crystal	symmetry	theory	result
orthorhombic FeSc₃Si₃	Pnma	r²SCAN	3d-projected local density of states at the Fermi level per eV per scandium atom 0.49; 3d-projected local density of states at the Fermi level per eV per iron atom 0.69; 3p-projected local density of states at the Fermi level per eV per silicon atom 0.11
Zr6Fe7Al16	Fm-3m	r²SCAN	4d-projected local density of states at the Fermi level per eV per zirconium atom 0.77; 3d-projected local density of states at the Fermi level per eV per iron atom 0.75; 3p-projected local density of states at the Fermi level per eV per aluminum atom 0.18
monoclinic AgCa₃Mg	P2₁/m	r²SCAN	mean atomic volume 32.6 Å³/atom
hexagonal DyNiP	P6₃/mmc	r²SCAN	L* (CIELAB colour) 70; colour parameter a* 10; CIELAB b* 12; colour coordinate C* (CIELAB) 16
orthorhombic CdCuO₄Pd	Imma	r²SCAN	minimum copper–oxygen bond distance d_min 1.97 angstrom; minimum palladium–oxygen bond distance d_min 2.01 angstrom; minimum cadmium–oxygen bond distance d_min 2.17 angstrom
cubic CuFe₄Mo	F-43m	r²SCAN	ε2 at 3 eV excluding the intraband (Drude) term 23; ε2 at 5 eV excluding the intraband (Drude) term 9.0
monoclinic NiSSe₂Y₄	P2/m	r²SCAN	mean atoms-in-molecules (AIM) charge on Y 1.70 e; mean atoms-in-molecules (AIM) charge on Ni -2.16 e; mean atoms-in-molecules (AIM) charge on Se -1.51 e; mean atoms-in-molecules (AIM) charge on S -1.64 e
rhombohedral AlPd₆	R-3m	r²SCAN	abs. cross section per particle volume (small sphere in water, 400–700 nm) 19 μm²/μm³; abs. cross section per particle volume (small sphere in water, 700–1350 nm) 4.4 μm²/μm³
tetragonal AlPd₅Sc	P4/mmm	r²SCAN	3d-projected local density of states at the Fermi level per eV per scandium atom 0.54; 4d-projected local density of states at the Fermi level per eV per palladium atom 0.13; 3p-projected local density of states at the Fermi level per eV per aluminum atom 0.40
tetragonal Bi₂ClO₄Y	P4/mmm	r²SCAN	average QTAIM atomic volume of Y 12.0 Å³; average QTAIM atomic volume of Bi 19.9 Å³; average QTAIM atomic volume of O 13.4 Å³; average QTAIM atomic volume of Cl 28.4 Å³
Zr2TiAl	P4/mmm	r²SCAN	formation energy from the elements -0.28 eV per atom
SrCu2Al	R3m	r²SCAN	mean atomic volume 21.6 Å³/atom